Computed values

Formula, System, Functional, r(O-Si) [angstrom]
α-quartz SiO2(0001) with 9.7 F per nm², surface O atom (bonded to 2 Si; 2.4 Å below the surface's top heavy atom; one of 7 alike), r2SCAN+rVV10, 1.61